Computed values

Crystal; Symmetry; System; Functional; Electron affinity [eV]
ordered Cd₀.₂Zn₀.₈S₀.₄Se₀.₆; R3m, #160; (11-20)-oriented surface, 6.0 Å thick layer; HSE06; 3.47